Simulation summary

According to PBEsol, Ru3Co5Ni2 (Cm) has a computed Eg of 0.0 eV. At the r²SCAN level, the (0001) surface of Ca2RuZn6 (P-3m1) (5.8 Å film) shows a computed Eg of 0.0 eV. At the PBEsol level, MgGe2SnSe4 (Cmmm) shows a computed Eg of 0.0 eV. At the PBEsol level, the (100) face of NaLiTe (P4/nmm) (film 11.2 angstroms in thickness) shows a computed Eg of 1.8 eV. According to HSE06, NbVAu (Cmmm) has a computed Eg of 0.0 eV. According to HSE12, the (110) surface of Zr3Nb2N5 (C2/m) (12.0 Å film) has a computed Eg of 0.0 eV. At the HSE06 level, the (100) face of CdHg4SSe4 (I-4m2) (film 8.6 angstroms in thickness) shows a computed Eg of 1.5 eV. At the HSE06 level, the (010) face of ScPdAu4 (C2/m) (film 17.3 angstroms in thickness) shows a computed Eg of 0.0 eV. According to PBEsol+U, elpasolite Rb2NaCuF6 has a computed Eg of 1.7 eV. According to HSE06, TiMoGe4 (F222) has a computed Eg of 0.0 eV. At the MS1 level, Ca4ZnO5 (I4) shows a computed Eg of 3.6 eV. At the r²SCAN level, the (010) face of scandium sesquisulfide (Sc2S3) (Fddd) (film 5.1 angstroms in thickness) shows a computed Eg of 2.0 eV. Measurements on bulk Sc2S3 (Fddd) find a band gap of 2.8 eV.